First-principles data

PBE+D3(BJ) run on CaHBr (P4/nmm), +1% biaxial strain in the (001) plane finished: εzz (z normal to the (001) plane) = -2.081 %
PBEsol run on La2CoO4 (I4/mmm), -2.4% biaxial strain in the (001) plane finished: εzz (z normal to the (001) plane) = 2.090 %
PBE run on tetragonal ordered PtNiGe0.5Si1.5 (P4mm, no. 99), +2% biaxial strain in the (001) plane finished: εzz (z normal to the (001) plane) = -1.348 %
PBE run on tetragonal TiMoN (titanium molybdenum nitride) (I41md, no. 109), -1.6% biaxial strain in the (001) plane finished: εzz (z normal to the (001) plane) = 2.771 %
PBE run on tetragonal Sr-Zr-Pd-Ga compound SrZrPd4Ga4 (P4mm, no. 99), -4.5% biaxial strain in the (001) plane finished: εzz (z normal to the (001) plane) = 6.674 %
LDA run on tetragonal Ag-In compound Ag3In4 (I4/mmm, no. 139), -3% biaxial strain in the (001) plane finished: εzz (z normal to the (001) plane) = 3.472 %
PBE run on Hf2Ni2Al (P4/mbm), +0.8% biaxial strain in the (001) plane finished: εzz (z normal to the (001) plane) = -0.939 %
PBEsol run on Ni3Fe (I4/mmm), -1.2% biaxial strain in the (001) plane finished: εzz (z normal to the (001) plane) = 1.375 %
PBEsol run on tetragonal Mo2N (dimolybdenum nitride) (I41/amd, no. 141), +3% biaxial strain in the (001) plane finished: εzz (z normal to the (001) plane) = -3.045 %
PBEsol run on tetragonal ZrSiS (zirconium silicon sulfide) (P4/nmm, no. 129), +1.2% biaxial strain in the (001) plane finished: εzz (z normal to the (001) plane) = -0.692 %
LDA run on tetragonal Cs2HgF4 (cesium mercury fluoride) (I4/mmm, no. 139), +3% biaxial strain in the (001) plane finished: εzz (z normal to the (001) plane) = -2.368 %
r²SCAN run on tetragonal Th-Al compound Th3Al2 (P4/mbm, no. 127), +1.5% biaxial strain in the (001) plane finished: εzz (z normal to the (001) plane) = -1.663 %
PBEsol run on tetragonal ordered ReW0.5Mo0.5O6 (P4mm, no. 99), +1.6% biaxial strain in the (001) plane finished: εzz (z normal to the (001) plane) = -0.843 %
PBEsol run on α-copper indium diselenide, -1.5% biaxial strain in the (001) plane finished: εzz (z normal to the (001) plane) = 1.971 %
r²SCAN run on L10 RhTi, +1.2% biaxial strain in the (001) plane finished: εzz (z normal to the (001) plane) = -1.643 %
PBEsol run on tetragonal MoGeSi (I4mm, no. 107), +2.4% biaxial strain in the (001) plane finished: εzz (z normal to the (001) plane) = -0.902 %
r²SCAN run on tetragonal LaLuAl2O6 (lanthanum lutetium aluminum oxide) (I-42m, no. 121), +1% biaxial strain in the (001) plane finished: εzz (z normal to the (001) plane) = -0.735 %
PBEsol run on tetragonal Pb3SnRu2O9 (lead tin ruthenium oxide) (P4/mmm, no. 123), +3% biaxial strain in the (001) plane finished: εzz (z normal to the (001) plane) = -1.784 %
r²SCAN run on GaAl7As8 (P-4m2), +3% biaxial strain in the (001) plane finished: εzz (z normal to the (001) plane) = -2.916 %
PBE run on tetragonal LaNbSe4 (lanthanum niobium selenide) (I41/a, no. 88), -2% biaxial strain in the (001) plane finished: εzz (z normal to the (001) plane) = 2.571 %
r²SCAN run on tetragonal CdPb2SeTe2 (I4mm, no. 107), +2% biaxial strain in the (001) plane finished: εzz (z normal to the (001) plane) = -0.710 %
PBE run on tetragonal Ni-Cu-Zn compound NiCu4Zn5 (P4/mmm, no. 123), +0.8% biaxial strain in the (001) plane finished: εzz (z normal to the (001) plane) = -1.168 %
r²SCAN run on tetragonal ScBa2NbO6 (scandium barium niobium oxide) (P4/mmm, no. 123), +1.6% biaxial strain in the (001) plane finished: εzz (z normal to the (001) plane) = -0.939 %
PBEsol run on orthorhombic zinc germanium nitride, +3% biaxial strain in the (001) plane (remark: doubtful) finished: εzz (z normal to the (001) plane) = -1.500 %